DFT results

Formula, Symmetry, System, Theory, Remark, γ_surf [J m⁻²]
ordered Hf0.5Zr0.5N (100), Pmmn, 4.7 Å film, DFT (PBEsol), -, 2.8
AlBN2 (11-20), R3m, 8.5 Å film, PBE+D3, doubtful: it includes the strain energy of another functional's geometry, 1.8
PtLaGe (110), I4_1md, 7.5 Å film, r2SCAN+SOC, doubtful: it includes the strain energy of another functional's geometry, 1.1
NiCo2Si6 (11-20), P-3m1, 7.6 Å film, DFT (PBE), -, 1.6
Ni4LuP2 (001), P4_2/mnm, 3.5 Å film, DFT (PBE), doubtful: it includes the strain energy of another functional's geometry, 1.8
AlIn2Sb2As (11-20), P3m1, 6.6 Å film, DFT (PBEsol), -, 0.5
ordered NiGe0.5Si0.5 (010), Pmc2_1, 17.2 Å film, DFT-LDA, doubtful: it includes the strain energy of another functional's geometry, 2.3
vacancy-ordered double perovskite Cs2SnBr6, Fm-3m, "(111) surface, 6.2 Å film", DFT (PBEsol), -, 0.1
TiHfGeSi3 (100), C2, 8.6 Å film, r2SCAN meta-GGA, -, 1.6
PdNiGe2 (100), Pmn2_1, 7.0 Å film, r2SCAN meta-GGA, -, 1.4
TaTiSi4 (001), P2/c, 6.2 Å film, DFT (PBEsol), -, 2.7
SnSi4C3Ge2 (11-20), R3m, 3.5 Å film, DFT (PBE), -, 0.5